Simulation summary

When a (110)-oriented CuMg₂GaS₄ surface (I4̄2m) (CuGaS₂-terminated, with Mg₂S₂ beneath, from the bulk band edges) is calculated with HSE06, the ionization potential is 6.6 eV. When the (110) surface plane of rokühnite (FeCl₂·2H₂O) (H-terminated, with ClO beneath, from the bulk band edges) is calculated with r2SCAN+U+rVV10, the ionization potential is 6.0 eV.